Computed values

* rhombohedral Sb2Te3 (R-3m, rhombohedral): r2SCAN+SOC (remark: The undoped crystal's own electrons and holes change the coefficient by 10 μV/K or more up to 10¹⁸ per cm³ at 300 K, up to 10¹⁹ at 600 K and up to 10²⁰ at 900 K, and the second set's often at heavier doping and lower temperature too. Those values hang on the gap, and on giving electrons and holes the same relaxation time. r2SCAN usually makes a gap too narrow. HSE06 gives these bands a gap of 0.04 eV) undoped Seebeck coefficient at 300 K 27 μV/K
* Rb5InPb8 (R-3m): r2SCAN+SOC (remark: The undoped crystal's own electrons and holes change the coefficient by 10 μV/K or more up to 10¹⁹ per cm³ at 600 K and up to 10²⁰ at 900 K, and the second set's often at heavier doping and lower temperature too. Those values hang on the gap, and on giving electrons and holes the same relaxation time. r2SCAN usually makes a gap too narrow. HSE06 gives these bands a gap of 0.50 eV) undoped Seebeck coefficient at 900 K 7 μV/K
* NaTa3N5 (Cmcm): HSE06+SOC undoped c-axis Seebeck coefficient at 300 K 2 μV/K, undoped c-axis Seebeck coefficient at 600 K -2 μV/K, undoped c-axis Seebeck coefficient at 900 K -8 μV/K
* BaSrTiSe4 (P21/m, monoclinic): r2SCAN+SOC undoped Seebeck coefficient at 900 K 504 μV/K
* InI (Cmcm, orthorhombic): r2SCAN+SOC undoped Seebeck coefficient at 600 K -27 μV/K
* Al2GeTe4 (I-4, tetragonal): r2SCAN+SOC (remark: The undoped crystal's own electrons and holes change the coefficient by 10 μV/K or more up to 10¹⁸ per cm³ at 600 K and up to 10¹⁹ at 900 K, and the second set's often at heavier doping and lower temperature too. Those values hang on the gap, and on giving electrons and holes the same relaxation time. r2SCAN usually makes a gap too narrow. HSE06 gives these bands a gap of 0.88 eV) S_a (undoped, 300 K) 150 μV/K
* CaIrIn4 (Pmma, orthorhombic): r2SCAN+SOC (remark: The undoped crystal's own electrons and holes change the coefficient by 10 μV/K or more up to 10²¹ per cm³ at 300 K, up to 10²¹ at 600 K and up to 10²¹ at 900 K, and the second set's often at heavier doping and lower temperature too. Those values hang on the overlap, and on giving electrons and holes the same relaxation time. HSE06 gives these bands no gap) undoped Seebeck coefficient at 300 K 1 μV/K, undoped Seebeck coefficient at 600 K 3 μV/K, undoped Seebeck coefficient at 900 K 5 μV/K
* Ca3TeS2 (P-3m1, trigonal): r2SCAN+SOC S_a (undoped, 600 K) -93 μV/K, undoped c-axis Seebeck coefficient at 600 K -1205 μV/K